crystal; space group; theory; formation energy [eV per atom]; measured
Sr2FeHfO6; C2/m; r2SCAN+U; -2.9; -
Mn6AlSi; P4/mmm; DFT-r2SCAN; -0.2; -
triclinic C12H14N2O4Zn; P-1; r2SCAN+rVV10; -0.3; -
hexagonal BaBiCu; P6_3/mmc; r2SCAN+rVV10; -0.7; -
rhombohedral AuIn4Rh2; R-3m; DFT-r2SCAN; -0.3; -
tetragonal BiPd3; I4/mmm; DFT-r2SCAN; -0.2; -
tetragonal Mg5NiPt4; P4/mmm; DFT-r2SCAN; -0.7; -
EuZrAs2; R-3m; DFT-r2SCAN; -1.5; -
monoclinic FeSn2; C2/m; DFT-r2SCAN; 0.2; -
orthorhombic BaH2P2O6·2H2O; C222_1; DFT-r2SCAN; -1.8; -
CuNiO2; C2/m; r2SCAN+U; -1.0; -
clathrate-II Ge17Na2Rb; -; DFT-r2SCAN; -0.1; -
orthorhombic F6PuRbV; Imma; r2SCAN+U; -3.5; -
monoclinic F8Mg3Rb2; C2/m; DFT-r2SCAN; -3.5; -
rhombohedral Fe8Hf3Ir; R3m; DFT-r2SCAN; -0.3; -
tetragonal Co2FeInN; P4/mmm; DFT-r2SCAN; 0.0; -
monoclinic BaPdTe3Zr; P2_1/m; r2SCAN+rVV10; -1.3; -
trigonal BrMnTh; P-3m1; r2SCAN+rVV10; -0.8; -
monoclinic O2Ru; P2_1/c; DFT-r2SCAN; -1.2; O2Ru (P42/mnm): formation enthalpy = -72.8 kcal/mol (298 K)
monoclinic C3NbTi5; C2/m; DFT-r2SCAN; -0.7; -
monoclinic CaGe2RhY; C2/m; DFT-r2SCAN; -0.9; -
trigonal CuLuSSe; P3m1; DFT-r2SCAN; -1.5; -
trigonal AlFe8Zr3; P3m1; DFT-r2SCAN; -0.2; -
orthorhombic AsCrPd; Pnma; DFT-r2SCAN; -0.3; -
monoclinic As3Na3Pd; C2/m; DFT-r2SCAN; -0.5; -
SmNiGa; Pnma; DFT-r2SCAN; -0.6; -
tetragonal BaO4PtSr; I4mm; DFT-r2SCAN; -2.0; -
tetragonal Ga4NbRh5; P4/mmm; DFT-r2SCAN; -0.7; -
orthorhombic AlNiZr; Pnma; DFT-r2SCAN; -0.6; -
monoclinic C3W2Y2; C2/m; DFT-r2SCAN; -0.4; -
monoclinic Fe2LaSi4Y; Pm; DFT-r2SCAN; -0.6; -
monoclinic BrPSe2Sr4; P2/m; r2SCAN+rVV10; -2.1; -